First-principles data

## Cu(Cr) alloy at 600 K
r2SCAN meta-GGA results
ΔG_seg (bulk → GB): -0.309 eV
segregation energy at the most favorable site: -0.399 eV
volume increase per atom of solute in solid solution: 3.88 Å^3

## Al(Pb) alloy at 650 K
r2SCAN meta-GGA results
ΔG_seg (bulk → GB): -0.935 eV
segregation energy at the most favorable site: -1.32 eV
volume increase per atom of solute in solid solution: 16.9 Å^3

## Al(I) alloy at 600 K
r2SCAN meta-GGA results
ΔG_seg (bulk → GB): -1.79 eV
segregation energy at the most favorable site: -2.25 eV
volume increase per atom of solute in solid solution: 18.7 Å^3

## Cd in Cu at 800 K
r2SCAN meta-GGA results
ΔG_seg (bulk → GB): -0.477 eV
segregation energy at the most favorable site: -0.812 eV
volume increase per atom of solute in solid solution: 8.48 Å^3

## N-doped Ag at 450 K
r2SCAN meta-GGA results
ΔG_seg (bulk → GB): -0.309 eV
segregation energy at the most favorable site: -0.578 eV
volume increase per atom of solute in solid solution: 11.4 Å^3

## Al(Cd) alloy at 400 K
r2SCAN meta-GGA results
ΔG_seg (bulk → GB): -0.378 eV
segregation energy at the most favorable site: -0.544 eV
volume increase per atom of solute in solid solution: 7.15 Å^3

## Ag(Ni) alloy at 400 K
r2SCAN meta-GGA results
ΔG_seg (bulk → GB): -0.191 eV
segregation energy at the most favorable site: -0.306 eV
volume increase per atom of solute in solid solution: -7.26 Å^3